With DFT-r2SCAN, we obtain for Bi13O20 in R3 a calculated VBM–CBM gap of 1.65 eV. With G0W0 with spin-orbit coupling, we obtain for W7MoSe16 in P-6m2 a calculated VBM–CBM gap of 1.33 eV.